formula & space group & case & theory & remark & result \\
\hline
F$_{4}$MnNi & #65 & neutral vacancy on the Ni sublattice, 24-atom cell, from the pure elements & WC & doubtful: it includes the strain energy of another functional's geometry & defect formation enthalpy ΔH$_{f}$ 0.7 eV \\
InGaAlAs3 & Imm2 & (100) surface, 8.2 Å film & HSEsol & - & theoretical E$_{g}$ (direct) 1.837 eV \\
Mo$_{3}$Se$_{4}$Te$_{4}$W & #44 & neutral vacancy on the Se sublattice (next to 1 Mo and 2 W), 24-atom cell, from the pure elements & DFT (PBE) & doubtful: it includes the strain energy of another functional's geometry & defect formation enthalpy ΔH$_{f}$ 3.1 eV \\
C$_{2}$SiZr & #26 & neutral vacancy on the Si sublattice, 32-atom cell, from the pure elements & PET-OMat-S (machine-learned potential) & - & defect formation enthalpy ΔH$_{f}$ 4.0 eV \\